DFT results

| Crystal | Case | Functional | Remark | Result |
|---|---|---|---|---|
| Al_4 on single-layer MoS2 | lowest form found, unreacted with the surface | rev-vdW-DF2 | the same calculation in r2SCAN+rVV10 missed its lab check | energy released per atom when isolated adatoms aggregate into the cluster (positive if exothermic) 0.57 eV; energy required to detach a single atom from the cluster onto the bare surface as an isolated adatom 1.34 eV; energy per metal atom referenced to the bulk phase of the metal 1.26 eV; mean adsorption energy per atom relative to free atoms (positive = exothermic) 2.09 eV; E_frag (2 + 2 atoms, fragments adsorbed) 1.59 eV |
| Ti5 cluster on Ru(0001) | lowest form found, unreacted with the surface | PBEsol | the same calculation in r2SCAN+rVV10 missed its lab check | energy released per atom when isolated adatoms aggregate into the cluster (positive if exothermic) -0.15 eV; energy required to detach a single atom from the cluster onto the bare surface as an isolated adatom -0.32 eV; energy per metal atom referenced to the bulk phase of the metal -0.76 eV; mean adsorption energy per atom relative to free atoms (positive = exothermic) 6.58 eV; E_frag (3 + 2 atoms, fragments adsorbed) -0.48 eV |
| a 2-atom Au cluster on bare tetragonal W2N(001), of the β-Mo2N type | lowest form found, unreacted with the surface | r2SCAN+rVV10 | this method missed its lab check; the slab's magnetism may be an artefact; the surface is metastable, as it has a lower form | energy released per atom when isolated adatoms aggregate into the cluster (positive if exothermic) -0.52 eV; energy required to detach a single atom from the cluster onto the bare surface as an isolated adatom -1.04 eV; energy per metal atom referenced to the bulk phase of the metal 0.11 eV; mean adsorption energy per atom relative to free atoms (positive = exothermic) 3.70 eV |
| Ti_5/graphene | lowest form found, unreacted with the surface | rev-vdW-DF2 | the same calculation in r2SCAN+rVV10 missed its lab check | energy released per atom when isolated adatoms aggregate into the cluster (positive if exothermic) 1.66 eV; energy required to detach a single atom from the cluster onto the bare surface as an isolated adatom 2.09 eV; energy per metal atom referenced to the bulk phase of the metal 1.94 eV; mean adsorption energy per atom relative to free atoms (positive = exothermic) 3.44 eV; E_frag (3 + 2 atoms, fragments adsorbed) 2.32 eV |